| crystal | symmetry | system | method | remark | result |
|---|---|---|---|---|---|
| W | Pm-3n | Co migration by the vacancy mechanism, on W's site, paired with a vacancy of W | RPBE on r2SCAN geometries | - | μ(Co) at the transition state 0.77 μ_B |
| monoclinic O$_{2}$Zr | - | interstitial Li diffusion, path: the lowest for long-range travel within one plane, charge +1 | r2SCAN | a rival form or path lies close; it may have changed its form; not checked against measurements | activation energy for migration under -2% biaxial strain in the (001) plane 1.213 eV |
| a-InGaZnO$_{4}$ at a low density of 4.75 g/cm³ | - | O atom (bonded to 1 In, 1 Ga and 2 Zn at 1.93 to 2.16 Å), undefected host, quenched structure no. 5 | r2SCAN | such values missed their lab check; a learned potential made the glass | oxygen-17 quadrupolar coupling C_Q -2.71 MHz; quadrupole asymmetry parameter η 0.60 |
| gaseous trimethoxo(pentamethylcyclopentadienyl)titanium (Ti(C5Me5)(OMe)3) | - | C atom (bonded to 3 H and O; one of 3 alike), gas phase, single molecule | r2SCAN ΔSCF on r2SCAN+rVV10 geometries | - | C 1s photoelectron peak position on a vacuum-referenced binding-energy scale calibrated with one experimental line 291.47 eV; carbon 1s core-electron binding energy shift (ΔCEBE) from C bonded to 4 H in gaseous CH$_{4}$ 0.63 eV; C 1s BE shift, initial-state part (reference: C bonded to 4 H in gas-phase CH$_{4}$) 1.49 eV; core-hole screening part of the C 1s CLS relative to C coordinated to 4 H in an isolated CH$_{4}$ molecule -0.86 eV |
| gaseous Mo(NMe2)4⁻ | - | doublet, anion of: tetrakis(dimethylamido)molybdenum | PBE0-D3(BJ)//ωB97X-D3(BJ) | the ion is at best metastable | electronic energy of the S = 3/2 state relative to the S = 1/2 state 0.15 eV |
| bare NiAl(110) | - | surface Al atom (bonded to 6 Ni and 4 Al, and to Br of the adsorbate; 0.1 Å above the adsorbate-free surface's top heavy atom; one of 4 alike) beside intact adsorbed TiBr4, coverage 1.08 per nm² | RPBE ΔSCF on r2SCAN+rVV10 geometries | its lab check passed, but had no case like this; its calibration, in a metal, may not carry over | Al 2p3/2 core-electron binding energy (CEBE) from E$_{F}$ on a scale anchored to one measured line 72.81 eV |
| isolated Ne⁰–Ir⁰ atom pair | - | lowest electronic state found, unrestricted calculation | scalar-relativistic r2SCAN | - | ⟨S²⟩(R = 1.2 Å) 0.76; ⟨S²⟩(R = 1.3 Å) 0.76; ⟨S²⟩(R = 1.4 Å) 0.77; ⟨S²⟩(R = 1.5 Å) 0.77; ⟨S²⟩(R = 1.6 Å) 0.78; ⟨S²⟩(R = 1.8 Å) 0.95 |
| amorphous In-Zn mixed oxide with a molar In-to-Zn ratio of 1:1 | - | In atom (bonded to 6 O; to 5 O without the defect; 3.01 Å from the defect) at interstitial H (charge +1; as a hydroxyl; nearest metals In at 2.6 Å, Zn at 2.6 Å, In at 2.7 Å, In at 2.9 Å and In at 3.0 Å) | HSE06 on r2SCAN geometries | such values missed their lab check, which had only other elements; a learned potential made the glass; includes a lasting rearrangement of the glass | ¹¹⁵In nuclear quadrupole coupling constant (C_Q) -154 MHz |
| clean Ru(0001) | - | reaction Hf(MeCp)2Me(OMe) → C14H19HfO* + H* (by C-H scission; Hf(MeCp)2Me(OMe) = methoxo(methyl)bis(methylcyclopentadienyl)hafnium) at a full inhibitor layer of (dimethylamino)trimethylsilane (bound by SiMe3(NMe2) → SiC5H14N* + ½ H2; 1.9 per nm²), 1.57 nm² surface unit cell | optB88-vdW//r2SCAN+rVV10 | not checked against measurements; an unconfirmed saddle; the inhibitors move aside, over an unknown barrier | ΔE$_{TS}$ (vs. separated reactants) 0.24 eV; activation energy E$_{a}$ referenced to the adsorbed state 1.09 eV; ΔE$_{TS}$, inhibited minus uninhibited surface, each at its best site 1.81 eV |
| Au at the coincidence interface of Cu(111) with Ru(0001) | - | one solute atom per 0.72 nm², matched at 13:12 surface cells, rotated by 16.1°, Ru strained by -2.7% and -2.7% | r2SCAN | not checked against measurements; an idealized interface, with no sites tried inside the Ru; the conductor would break within itself first | ΔE$_{seg}$^s, bulk Cu substitutional site → Cu fracture surface (negative if segregation is favored) -0.63 eV |
| single Co adatom on one-layer WS$_{2}$ | - | - | HSE06//r2SCAN+rVV10 | the same calculation in r2SCAN+rVV10 missed its lab check on barriers | lowest hopping diffusion barrier 0.705 eV |
| gas-phase reaction Sb(OtBu)3 → Sb(OtBu)2 + OtBu | - | - | ωB97M-V//PBE0-D3(BJ) | not checked against measurements | DH_298 (bond dissociation enthalpy) 322.1 kJ mol⁻¹; reaction Gibbs energy, Δ$_{r}$G, at T = 298 K and p = 1 bar 261 kJ mol⁻¹; reaction Gibbs energy, Δ$_{r}$G, at T = 500 K and p = 1 bar 217 kJ mol⁻¹; reaction Gibbs energy, Δ$_{r}$G, at T = 700 K and p = 1 bar 174 kJ mol⁻¹ |
| the asymmetric 50.1° grain boundary (2 -3 0)/(-2 8 -7) (Σ39) in bcc Mo | - | - | r2SCAN + Landauer transport | this method missed its lab check | area-normalized resistance 0.970 fΩ m²; mean electron reflection probability for incidence from the (2 $\bar{3}$ 0) grain 53.8 %; mean electron reflection probability for incidence from the ($\bar{2}$ 8 $\bar{7}$) grain 53.1 %; Landauer conductance per unit area 0.5508 ×10¹⁵ S/m² |
| MeOH adsorbed on bare anatase TiO2(101) | - | adsorbed as the whole molecule, 0.86 per square nanometre | r2SCAN+rVV10 | - | length of the shortest adsorbate-to-surface O-Ti bond 2.20 Å; largest C-O bond length change, adsorbed minus free molecule 0.018 Å; largest O-H bond length change, adsorbed minus free molecule 0.010 Å; largest C-H bond length change, adsorbed minus free molecule -0.008 Å |
| amorphous 10:1:1 indium-gallium-zinc oxide | - | O atom (bonded to 4 In; 2.99 Å from the defect) (the lower in coupling of 2 such) at interstitial H (charge -1; as H on metal; nearest metals In at 1.8 Å, In at 2.1 Å, Ga at 2.9 Å, In at 3.6 Å and In at 3.7 Å) | HSE06 on r2SCAN geometries | such values missed their lab check; a learned potential made the glass; usually not the lowest form at this charge | oxygen-17 quadrupolar coupling C_Q -1.19 MHz |
| Ca$_{2}$InN | Cmcm, #63 | relaxed using the r2SCAN functional, a the shortest axis and b the longest | HSE06 | - | ballistic conductance per unit area across the (001) plane 0.197 ×10¹⁵ S/m²; ballistic conductance per unit area across the (100) plane 0.298 ×10¹⁵ S/m²; ballistic conductance per unit area across the (010) plane 0.0244 ×10¹⁵ S/m²; ballistic conductance per unit area across the (110) plane 0.294 ×10¹⁵ S/m²; ballistic conductance per unit area across the (101) plane 0.282 ×10¹⁵ S/m²; ballistic conductance per unit area across the (011) plane 0.192 ×10¹⁵ S/m² |
| α-cristobalite SiO$_{2}$(101) slab bearing 4.9 single silanols (≡Si-OH) per square nanometer of surface | - | band of the torsion of OH bonded to Hf (one mode per cell) at the reacting site after the step Hf-O-H* + HfCl4 → Hf-O-HfCl3* + HCl (earlier: HfCl4 binds at O-H and loses Cl as HCl, then H2O replaces the grafted group's Cl with OH, releasing HCl (three times)), 1.6 nm² supercell | r2SCAN+rVV10 | such values missed their lab check in r2SCAN+rVV10; the product may have lower forms; less sure, as it couples to atoms that were held | harm. freq. 350 1/cm |
| gas-phase ligand exchange WH2Cp2 + AlH3 → WH3Cp + AlH2Cp | - | - | r2SCAN-D4 on a saddle from the learned potential OrbMol-v2 | not checked against measurements; DFT didn't confirm this saddle; strong spin-orbit coupling is left out | TS electronic energy relative to the isolated reactants (singlet surface, step 2 of 2) 22.2 kJ mol⁻¹ |
| polar orthorhombic (Pca21) ZrO$_{2}$ with Cr on 12.5% of the cation sites and compensating vacancies on 3.12% of the O sites | - | zero external stress, single Zr$_{28}$Cr$_{4}$O$_{62}$ SQS cell, concerted ferroelectric switching via tetragonal geometry | PBEsol | not checked against measurements; the tetragonal structure is distorted | ferroelectric switching barrier 81.3 meV per formula unit; ΔE(reversed − initial), same dopant site occupancy 38.1 meV per formula unit; spontaneous polarization P$_{s}$ (half the switched charge along c) 39.2 μC/cm2 |
| gas-phase silylation Rh(C2H4)2Cp + SiH4 → Rh(C2H4)2(SiH3) + CpH | - | - | PW6B95-D3(BJ)//ωB97X-D3(BJ) | not checked against measurements; a lower saddle may exist | TS enthalpy at 298 K relative to separated reactants (singlet pathway, step 1 of 2) 131.6 kJ mol⁻¹ |
| gaseous Ir(CO)(PH3) | - | name: carbonyl(phosphine)iridium | binary-encounter-Bethe (BEB) theory on Hartree-Fock orbitals with an ωB97M-V threshold | not checked against measurements; Hartree-Fock's electronic state may differ from DFT's | maximum total electron-impact ionization cross section 13.8 Å²; E(σ$_{max}$) for electron-impact ionization 72 eV |
| a 6-atom Cu cluster on a free monolayer of MoS2, with one top S in 16 missing | - | lowest form found, unreacted with the surface | r2SCAN+rVV10 | this method missed its lab check | formation energy per atom relative to the bulk metal 1.11 eV; E$_{b}$ = (E$_{slab}$ + n E$_{atom}$ − E$_{cluster}$/slab)/n 3.03 eV |
| gas-phase reaction RuCpEt(CO)2 → RuCp(CO)2 + Et | - | - | a collision-limit estimate on r2SCAN-D4//PBE0-D3(BJ) | not checked against measurements | log10 k$_{∞}$ (s⁻¹), upper bound, 200 °C -2.2; log10 k$_{∞}$ (s⁻¹), upper bound, 300 °C 1.7; log10 k$_{∞}$ (s⁻¹), upper bound, 400 °C 4.4 |
| aqueous equilibrium [Ce(H2O)9]⁴⁺ + C3H2O4²⁻ ⇌ [Ce(C3H3O4)(OH)(H2O)6]²⁺ + 2 H2O | - | ligand, in any protonation state: malonate | ωB97M-V/SMD//B3LYP-D4 with 12 explicit outer waters | this method missed its lab check; the method's mean absolute error on like measurements is 1.8 log units | lg K for complex formation at 25 °C 9.4; standard Gibbs free energy change for the reaction at 25 °C -53.7 kJ mol⁻¹ |